{"formula": "Hf₂WTaO₈", "sg": "Cmmm, #65", "case": "biaxial ε_∥ = -1%, (001) plane", "xc": "DFT-LDA", "longest distance from Ta to its first shell of neighbours [Å]": 2.035, "strain normal to the (001) plane [%]": 1.046}
{"formula": "TaNbNi6", "sg": "Pmm2", "case": "+1.5% biaxial strain in the (100) plane", "xc": "DFT (PBE)", "longest distance from Ta to its first shell of neighbours [Å]": 2.676, "strain normal to the (100) plane [%]": -1.145}
{"formula": "ordered CuTa₀.₅Nb₀.₅S₃", "sg": "Pmc2₁, #26", "case": "-0.8% uniaxial strain parallel to [010]", "xc": "DFT (PBE)", "longest distance from Ta to its first shell of neighbours [Å]": 2.807, "mean transverse strain [%]": 0.184}
{"formula": "Ti₄Ta₃VC₈", "sg": "C2/m, #12", "case": "-2.4% uniaxial strain parallel to [001]", "xc": "r2SCAN meta-GGA", "longest distance from Ta to its first shell of neighbours [Å]": 2.198, "mean transverse strain [%]": 0.522}
{"formula": "tantalum pentoxide", "sg": "Pmmn, #59", "case": "+1.5% uniaxial strain parallel to [001]", "xc": "DFT (PBEsol)", "longest distance from Ta to its first shell of neighbours [Å]": 2.187, "mean transverse strain [%]": -0.281}
{"formula": "NbTaV2O8", "sg": "Pm", "case": "+0.5% biaxial strain in the (001) plane", "xc": "DFT (PBE)", "longest distance from Ta to its first shell of neighbours [Å]": 2.150, "strain normal to the (001) plane [%]": -0.587}
{"formula": "ordered Ta₀.₅Nb₀.₅", "sg": "Cmmm, #65", "xc": "DFT (PBEsol)", "longest distance from Ta to its first shell of neighbours [Å]": 2.841}
{"formula": "Hf2TaNbC4", "sg": "C2/m", "case": "-1% biaxial strain in the (001) plane", "xc": "DFT (PBE)", "longest distance from Ta to its first shell of neighbours [Å]": 2.253, "strain normal to the (001) plane [%]": 0.493}